Simulation summary

Formula & Symmetry & Theory & Remark & Energy per atom referenced to the CsCl-type structure [meV atom⁻¹] \\
\hline
L10 FeNi & - & MS2 & doubtful: it includes the strain energy of another functional's geometry & -158.6 \\
CrB-type CuZr & - & MEAM (force field) & doubtful: it relaxed to a cell whose proportions differ from the given one's by over 8% & -17.99 \\
TlI & F-43m & r2SCAN meta-GGA & doubtful: it includes the strain energy of another functional's geometry & 124.9 \\